{"formula": "wurtzite AlN", "case": "H_{i}-Li_{Al} pair, charge +1, spin 1, about Cs symmetry, nucleus: Al with 4 N at 1.86 to 1.94 Å and 1 Li at 2.54 Å, 1.94 Å from the atom with the most spin, mean of 2 alike", "xc": "DD-PBE0 on HSE06 geometries", "remark": "the ground state is unsure", "e²qQ/h of ²⁷Al [MHz]": 8.97, "∫(ρ↑ − ρ↓) dV over the atom's Voronoi cell [electrons]": 0.001}
{"formula": "corundum (Al2O3)", "case": "H_{i}-Ca_{Al} pair, charge +2, spin 1, about C1 symmetry, nucleus: Al with 6 O at 1.80 to 2.19 Å, 2.19 Å from the atom with the most spin", "xc": "r²SCAN on HSE06 geometries", "e²qQ/h of ²⁷Al [MHz]": -6.55, "∫(ρ↑ − ρ↓) dV over the atom's Voronoi cell [electrons]": -0.005}